Relaxed structures from a DFT study of Al(Me-amd)(C2H5)2 adsorbed on Al/Ru-terminated RuAl(110)

They can include metastable forms and reference structures, such as a clean host or a free molecule. Learned potentials proposed many of the starting structures, and made any amorphous part.

A slab (Al57C8H19N2Ru56), relaxed in rev-vdW-DF2 with the first 56 atoms held:
142
Lattice="14.6617 0 0 -4.8872 12.0953 0 0 0 25" pbc="T T F"
Al 3.665 0 6
Al 10.996 0 6
Ru 1.222 0.864 6
Ru 8.553 0.864 6
Al 6.109 1.728 6
Al 13.44 1.728 6
Ru 3.665 2.592 6
Ru 10.996 2.592 6
Al 1.222 3.456 6
Al 8.553 3.456 6
Ru -1.222 4.32 6
Ru 6.109 4.32 6
Al 3.665 5.184 6
Al 10.996 5.184 6
Ru 1.222 6.048 6
Ru 8.553 6.048 6
Al -1.222 6.912 6
Al 6.109 6.912 6
Ru 3.665 7.776 6
Ru 10.996 7.776 6
Al 1.222 8.639 6
Al 8.553 8.639 6
Ru -1.222 9.503 6
Ru 6.109 9.503 6
Al -3.665 10.367 6
Al 3.665 10.367 6
Ru 1.222 11.231 6
Ru 8.553 11.231 6
Al 0 0 8.116
Al 7.331 0 8.116
Ru 4.887 0.864 8.116
Ru 12.218 0.864 8.116
Al 2.444 1.728 8.116
Al 9.774 1.728 8.116
Ru 0 2.592 8.116
Ru 7.331 2.592 8.116
Al 4.887 3.456 8.116
Al 12.218 3.456 8.116
Ru 2.444 4.32 8.116
Ru 9.774 4.32 8.116
Al 0 5.184 8.116
Al 7.331 5.184 8.116
Ru -2.444 6.048 8.116
Ru 4.887 6.048 8.116
Al 2.444 6.912 8.116
Al 9.774 6.912 8.116
Ru 0 7.776 8.116
Ru 7.331 7.776 8.116
Al -2.444 8.639 8.116
Al 4.887 8.639 8.116
Ru 2.444 9.503 8.116
Ru 9.774 9.503 8.116
Al 0 10.367 8.116
Al 7.331 10.367 8.116
Ru -2.444 11.231 8.116
Ru 4.887 11.231 8.116
Al 11.001 0.009 10.197
Ru 1.21 0.853 10.208
Ru 8.566 0.88 10.216
Al 13.434 1.725 10.226
Ru 3.702 2.577 10.207
Ru 10.996 2.602 10.217
Al 1.23 3.448 10.197
Al 8.54 3.448 10.225
Ru -1.214 4.31 10.211
Al 3.652 5.177 10.203
Al 11.01 5.19 10.202
Ru 1.219 6.049 10.207
Ru 8.57 6.049 10.19
Al -1.233 6.901 10.211
Al 6.125 6.918 10.188
Ru 3.672 7.769 10.215
Ru 10.986 7.784 10.207
Al 1.224 8.645 10.2
Al 8.542 8.635 10.212
Ru -1.233 9.495 10.206
Ru 6.107 9.509 10.208
Al -3.653 10.382 10.239
Al 3.664 10.37 10.201
Ru 1.206 11.248 10.198
Ru 8.552 11.224 10.209
Al 6.145 1.748 10.27
Ru 6.091 4.318 10.262
Al -1.259 12.07 10.255
Al 2.459 1.73 12.208
Al 14.631 0.019 12.325
Ru 12.181 0.846 12.312
Al 9.741 1.77 12.343
Ru 0.02 2.619 12.322
Al 12.231 3.44 12.342
Ru 9.797 4.343 12.294
Ru 2.403 4.35 12.283
Al -0.039 5.204 12.334
Al 7.387 5.184 12.263
Ru 12.193 6.046 12.318
Ru 4.879 6.108 12.268
Al 2.429 6.924 12.347
Al 9.755 6.926 12.344
Ru -0.003 7.773 12.296
Ru 7.303 7.758 12.305
Al -2.443 8.627 12.316
Al 4.878 8.688 12.343
Ru 2.436 9.497 12.288
Ru 9.767 9.498 12.29
Al -0.034 10.343 12.282
Al 7.348 10.345 12.341
Ru 4.928 11.248 12.299
Al 2.517 12.064 12.256
Ru 4.952 0.789 12.357
Al 4.803 3.449 12.38
Ru 7.271 2.537 12.539
Ru -2.504 11.232 12.5
N 5.822 3.265 14.057
H -2.97 10.599 14.289
H 0.661 2.393 14.445
H 5.417 5.302 14.416
Al 3.489 0.741 14.515
N 5.466 0.913 14.498
C 6.344 2.054 14.513
H 2.169 11.571 14.742
C 5.888 4.439 14.941
H 3.004 3.267 14.971
H 0.53 10.957 14.993
C -2.289 11.11 15.075
H 6.91 4.737 15.222
H -0.866 9.433 15.178
C 1.171 11.829 15.157
C 2.634 2.324 15.421
C 1.105 2.352 15.479
H 8.03 2.98 15.492
C 7.357 2.128 15.641
H 7.981 1.23 15.685
H -3.092 11.531 15.71
H 5.291 4.247 15.849
C -1.612 9.945 15.809
H 0.678 1.453 15.952
H 0.708 3.235 16.005
H -2.344 9.174 16.107
H 1.274 11.99 16.244
H 3.029 2.315 16.458
H 6.849 2.244 16.618
H -1.099 10.285 16.723

A slab (Al57C8H19N2Ru56), relaxed in rev-vdW-DF2 with the first 56 atoms held:
142
Lattice="14.6617 0 0 -4.8872 12.0953 0 0 0 25" pbc="T T F"
Al 3.665 0 6
Al 10.996 0 6
Ru 1.222 0.864 6
Ru 8.553 0.864 6
Al 6.109 1.728 6
Al 13.44 1.728 6
Ru 3.665 2.592 6
Ru 10.996 2.592 6
Al 1.222 3.456 6
Al 8.553 3.456 6
Ru -1.222 4.32 6
Ru 6.109 4.32 6
Al 3.665 5.184 6
Al 10.996 5.184 6
Ru 1.222 6.048 6
Ru 8.553 6.048 6
Al -1.222 6.912 6
Al 6.109 6.912 6
Ru 3.665 7.776 6
Ru 10.996 7.776 6
Al 1.222 8.639 6
Al 8.553 8.639 6
Ru -1.222 9.503 6
Ru 6.109 9.503 6
Al -3.665 10.367 6
Al 3.665 10.367 6
Ru 1.222 11.231 6
Ru 8.553 11.231 6
Al 0 0 8.116
Al 7.331 0 8.116
Ru 4.887 0.864 8.116
Ru 12.218 0.864 8.116
Al 2.444 1.728 8.116
Al 9.774 1.728 8.116
Ru 0 2.592 8.116
Ru 7.331 2.592 8.116
Al 4.887 3.456 8.116
Al 12.218 3.456 8.116
Ru 2.444 4.32 8.116
Ru 9.774 4.32 8.116
Al 0 5.184 8.116
Al 7.331 5.184 8.116
Ru -2.444 6.048 8.116
Ru 4.887 6.048 8.116
Al 2.444 6.912 8.116
Al 9.774 6.912 8.116
Ru 0 7.776 8.116
Ru 7.331 7.776 8.116
Al -2.444 8.639 8.116
Al 4.887 8.639 8.116
Ru 2.444 9.503 8.116
Ru 9.774 9.503 8.116
Al 0 10.367 8.116
Al 7.331 10.367 8.116
Ru -2.444 11.231 8.116
Ru 4.887 11.231 8.116
Al 3.669 0 10.224
Ru 1.224 0.864 10.212
Ru 8.569 0.868 10.195
Al 6.103 1.723 10.2
Al 13.446 1.735 10.22
Ru 3.664 2.586 10.217
Ru 11.006 2.593 10.209
Al 1.224 3.455 10.205
Al 8.556 3.461 10.205
Ru -1.218 4.321 10.21
Ru 6.104 4.32 10.208
Al 3.659 5.182 10.211
Al 11 5.186 10.2
Ru 1.207 6.046 10.195
Ru 8.557 6.055 10.206
Al -1.234 6.908 10.206
Al 6.111 6.912 10.194
Ru 3.684 7.787 10.248
Ru 10.992 7.779 10.207
Al 1.235 8.646 10.223
Al 8.552 8.655 10.204
Ru -1.226 9.495 10.204
Ru 6.08 9.505 10.243
Al -3.668 10.37 10.204
Ru 1.216 11.212 10.198
Ru 8.553 11.248 10.205
Al 6.097 12.089 10.231
Al 3.656 10.372 10.3
Al 7.323 0.011 12.186
Al 14.648 0.024 12.348
Ru 4.898 0.891 12.337
Ru 12.218 0.863 12.308
Al 2.451 1.707 12.348
Al 9.758 1.77 12.306
Ru 0.027 2.611 12.311
Ru 7.316 2.599 12.285
Al 12.241 3.445 12.34
Al 4.869 3.471 12.334
Ru 2.423 4.313 12.306
Ru 9.804 4.337 12.297
Al 7.365 5.149 12.314
Al -0.007 5.193 12.345
Ru 4.926 6.033 12.283
Ru 12.208 6.032 12.309
Al 2.429 6.875 12.271
Al 9.793 6.934 12.34
Ru 7.358 7.723 12.273
Ru -0.018 7.765 12.284
Al -2.444 8.624 12.336
Ru 9.791 9.527 12.303
Al 7.351 10.347 12.28
Al -0.035 10.385 12.3
Ru -2.472 11.219 12.305
Al 4.865 8.703 12.433
Ru 2.369 9.491 12.464
Ru 4.911 11.309 12.515
H 6.968 8.011 14.334
N 4.856 8.113 14.356
Al 3.322 10.917 14.389
H 5.7 0.813 14.519
H 11.772 0.744 14.654
N 2.724 8.973 14.667
H 6.267 10.44 14.714
C 5.467 11.19 14.789
C 6.111 7.682 14.983
H 6.185 6.592 15.108
C 3.764 8.19 15.103
H 0.763 9.605 15.073
H 0.994 7.855 15.224
C 10.938 0.411 15.314
H 10.204 1.229 15.327
C 1.457 8.837 15.422
C 5.83 0.36 15.539
H 0.23 11.621 15.606
H 4.889 10.745 15.654
C 2.395 12.022 15.773
H 7.913 0.829 15.873
H 6.275 8.182 15.953
H 5.498 1.136 16.249
H 11.36 0.307 16.331
H 2.746 6.805 16.377
C 3.642 7.443 16.401
H 1.603 8.966 16.507
H 4.51 6.801 16.575
H 2.464 11.507 16.751
H 3.53 8.127 17.257

A slab (Al57C8H19N2Ru56), relaxed in rev-vdW-DF2 with the first 56 atoms held:
142
Lattice="14.6617 0 0 -4.8872 12.0953 0 0 0 25" pbc="T T F"
Al 3.665 0 6
Al 10.996 0 6
Ru 1.222 0.864 6
Ru 8.553 0.864 6
Al 6.109 1.728 6
Al 13.44 1.728 6
Ru 3.665 2.592 6
Ru 10.996 2.592 6
Al 1.222 3.456 6
Al 8.553 3.456 6
Ru -1.222 4.32 6
Ru 6.109 4.32 6
Al 3.665 5.184 6
Al 10.996 5.184 6
Ru 1.222 6.048 6
Ru 8.553 6.048 6
Al -1.222 6.912 6
Al 6.109 6.912 6
Ru 3.665 7.776 6
Ru 10.996 7.776 6
Al 1.222 8.639 6
Al 8.553 8.639 6
Ru -1.222 9.503 6
Ru 6.109 9.503 6
Al -3.665 10.367 6
Al 3.665 10.367 6
Ru 1.222 11.231 6
Ru 8.553 11.231 6
Al 0 0 8.116
Al 7.331 0 8.116
Ru 4.887 0.864 8.116
Ru 12.218 0.864 8.116
Al 2.444 1.728 8.116
Al 9.774 1.728 8.116
Ru 0 2.592 8.116
Ru 7.331 2.592 8.116
Al 4.887 3.456 8.116
Al 12.218 3.456 8.116
Ru 2.444 4.32 8.116
Ru 9.774 4.32 8.116
Al 0 5.184 8.116
Al 7.331 5.184 8.116
Ru -2.444 6.048 8.116
Ru 4.887 6.048 8.116
Al 2.444 6.912 8.116
Al 9.774 6.912 8.116
Ru 0 7.776 8.116
Ru 7.331 7.776 8.116
Al -2.444 8.639 8.116
Al 4.887 8.639 8.116
Ru 2.444 9.503 8.116
Ru 9.774 9.503 8.116
Al 0 10.367 8.116
Al 7.331 10.367 8.116
Ru -2.444 11.231 8.116
Ru 4.887 11.231 8.116
Al 3.672 0.008 10.197
Ru 1.221 0.868 10.207
Ru 8.552 0.856 10.207
Al 6.103 1.722 10.214
Ru 3.663 2.606 10.209
Ru 11.011 2.574 10.206
Al 1.201 3.44 10.237
Al 8.558 3.454 10.192
Ru -1.208 4.318 10.209
Ru 6.113 4.318 10.211
Al 3.678 5.194 10.198
Al 10.998 5.181 10.204
Ru 1.228 6.035 10.218
Ru 8.551 6.052 10.215
Al -1.218 6.912 10.199
Al 6.109 6.912 10.228
Ru 3.658 7.781 10.208
Ru 10.996 7.778 10.214
Al 1.21 8.628 10.209
Al 8.548 8.647 10.201
Ru -1.225 9.505 10.21
Ru 6.095 9.503 10.209
Al -3.669 10.369 10.202
Al 3.682 10.378 10.231
Ru 1.223 11.218 10.206
Ru 8.545 11.257 10.199
Al 13.454 1.737 10.269
Al 6.097 12.082 10.289
Al 7.333 10.393 12.224
Al 7.299 0.025 12.3
Ru 4.863 0.848 12.309
Al 2.426 1.745 12.299
Al 9.784 1.681 12.271
Ru 7.356 2.613 12.294
Al 4.91 3.43 12.342
Al 12.205 3.505 12.273
Ru 2.478 4.334 12.278
Ru 9.744 4.305 12.287
Al 0.015 5.139 12.347
Al 7.311 5.21 12.344
Ru 4.866 6.03 12.318
Ru -2.425 6.062 12.294
Al 2.433 6.922 12.342
Al 9.795 6.887 12.337
Ru -0.018 7.745 12.311
Ru 7.373 7.791 12.33
Al 4.904 8.606 12.315
Al -2.437 8.655 12.345
Ru 2.437 9.493 12.282
Ru 9.789 9.487 12.287
Al 0.013 10.343 12.343
Ru -2.417 11.24 12.289
Al -4.866 12.061 12.289
Ru 12.259 0.915 12.461
Ru -0.051 2.551 12.493
Ru 4.84 11.174 12.504
H 3.895 10.891 14.264
H 7.429 8.452 14.369
Al 6.548 11.624 14.533
N -0.181 2.124 14.601
N 12.236 1.336 14.655
H 10.279 2.169 14.826
H 1.658 3.115 14.799
H 11.586 3.367 14.953
C 4.605 11.349 15.041
H 8.403 1.16 15.159
C 11.287 2.337 15.226
C 13.492 1.598 15.265
H 8.76 10.432 15.264
C 1.042 2.416 15.374
C 7.311 8.825 15.428
H 1.624 1.492 15.532
C 7.694 10.302 15.533
H 6.262 8.633 15.704
H 4.752 10.452 15.672
C 8.653 0.294 15.794
H 7.95 8.163 16.034
H 2.806 11.963 16.133
H 11.236 2.266 16.327
H 0.813 2.869 16.35
H 7.615 10.594 16.6
H 9.176 0.677 16.685
C 13.599 1.283 16.738
H -0.212 0.609 16.922
H 12.689 0.791 17.096
H 13.768 2.188 17.343

A slab (Al57C8H19N2Ru56), relaxed in rev-vdW-DF2 with the first 56 atoms held:
142
Lattice="14.6617 0 0 -4.8872 12.0953 0 0 0 25" pbc="T T F"
Al 3.665 0 6
Al 10.996 0 6
Ru 1.222 0.864 6
Ru 8.553 0.864 6
Al 6.109 1.728 6
Al 13.44 1.728 6
Ru 3.665 2.592 6
Ru 10.996 2.592 6
Al 1.222 3.456 6
Al 8.553 3.456 6
Ru -1.222 4.32 6
Ru 6.109 4.32 6
Al 3.665 5.184 6
Al 10.996 5.184 6
Ru 1.222 6.048 6
Ru 8.553 6.048 6
Al -1.222 6.912 6
Al 6.109 6.912 6
Ru 3.665 7.776 6
Ru 10.996 7.776 6
Al 1.222 8.639 6
Al 8.553 8.639 6
Ru -1.222 9.503 6
Ru 6.109 9.503 6
Al -3.665 10.367 6
Al 3.665 10.367 6
Ru 1.222 11.231 6
Ru 8.553 11.231 6
Al 0 0 8.116
Al 7.331 0 8.116
Ru 4.887 0.864 8.116
Ru 12.218 0.864 8.116
Al 2.444 1.728 8.116
Al 9.774 1.728 8.116
Ru 0 2.592 8.116
Ru 7.331 2.592 8.116
Al 4.887 3.456 8.116
Al 12.218 3.456 8.116
Ru 2.444 4.32 8.116
Ru 9.774 4.32 8.116
Al 0 5.184 8.116
Al 7.331 5.184 8.116
Ru -2.444 6.048 8.116
Ru 4.887 6.048 8.116
Al 2.444 6.912 8.116
Al 9.774 6.912 8.116
Ru 0 7.776 8.116
Ru 7.331 7.776 8.116
Al -2.444 8.639 8.116
Al 4.887 8.639 8.116
Ru 2.444 9.503 8.116
Ru 9.774 9.503 8.116
Al 0 10.367 8.116
Al 7.331 10.367 8.116
Ru -2.444 11.231 8.116
Ru 4.887 11.231 8.116
Al 3.655 0 10.202
Al 10.992 0 10.2
Ru 1.207 0.864 10.204
Ru 8.554 0.874 10.208
Al 6.107 1.726 10.194
Al 13.433 1.729 10.218
Ru 3.674 2.615 10.239
Ru 10.994 2.591 10.21
Al 1.227 3.46 10.227
Al 8.555 3.468 10.213
Ru -1.225 4.311 10.207
Ru 6.088 4.306 10.248
Al 10.995 5.183 10.206
Ru 1.218 6.031 10.201
Ru 8.557 6.065 10.195
Al -1.225 6.906 10.207
Al 6.093 6.898 10.227
Ru 3.681 7.777 10.205
Ru 10.998 7.776 10.209
Al 1.223 8.636 10.197
Al 8.562 8.651 10.209
Ru -1.225 9.499 10.211
Ru 6.12 9.503 10.208
Al -3.667 10.368 10.204
Al 3.671 10.372 10.208
Ru 1.219 11.229 10.208
Ru 8.551 11.238 10.211
Al 3.664 5.195 10.301
Al 2.427 6.922 12.22
Al 14.651 0.013 12.35
Ru 4.936 0.814 12.274
Ru 12.192 0.845 12.306
Al 2.464 1.689 12.272
Al 9.77 1.754 12.339
Ru -0.001 2.585 12.311
Ru 7.335 2.556 12.282
Al 12.221 3.441 12.335
Ru 9.789 4.344 12.31
Al -0.035 5.204 12.305
Al 7.366 5.19 12.269
Ru 12.199 6.043 12.305
Al 9.77 6.931 12.343
Ru -0.01 7.786 12.294
Ru 7.345 7.784 12.285
Al -2.447 8.625 12.345
Al 4.884 8.671 12.31
Ru 2.429 9.502 12.293
Ru 9.791 9.52 12.31
Al -0.019 10.353 12.34
Al 7.35 10.357 12.342
Ru -2.466 11.218 12.299
Ru 4.912 11.245 12.306
Al 2.487 12.063 12.314
Al 4.839 3.49 12.433
Ru 2.36 4.296 12.496
Ru 4.909 6.106 12.474
H 4.838 1.282 14.346
N 5.42 3.312 14.352
Al 3.235 5.594 14.406
H 2.727 2.599 14.636
H 0.25 2.888 14.597
C 2.306 3.612 14.727
N 5.276 5.606 14.666
C 5.428 1.99 14.987
H 6.437 1.569 15.106
C 5.705 4.376 15.095
H 5.218 7.658 15.12
H 6.849 6.958 15.158
C 0.879 3.515 15.274
H 0.381 4.493 15.345
C 5.791 6.774 15.416
H 2.944 3.978 15.585
H 1.416 6.825 15.661
H 2.913 7.717 15.801
C 2.492 6.699 15.883
H 4.911 2.004 15.963
H 0.842 3.031 16.268
H 7.359 4.921 16.337
C 6.483 4.256 16.374
H 6.841 3.234 16.527
H 5.693 6.647 16.505
H 5.883 4.554 17.248
C 2.665 6.168 17.315
H 2.18 5.187 17.449
H 3.726 6.043 17.587
H 2.225 6.844 18.067
